Crystal	System	Theory	Remark	Shortest bond length Rh-Rh [Å]	Longest bond length Rh-Rh [Å]	Bond length Rh-Cl (to the adsorbate) [Å]	Bond length Rh-Mo (to the adsorbate) [Å]
clean Rh(111) surface	surface Rh atom (bonded to 9 Rh, and to Cl and Mo of the adsorbate; 0.1 Å above the adsorbate-free surface's top heavy atom; one of 2 alike) beside the adsorbed product of the step MoOCl4 → MoOCl3* + Cl*, coverage 1.01 per nm²	r²SCAN+rVV10	the product may have lower forms	2.64	2.78	2.45	3.03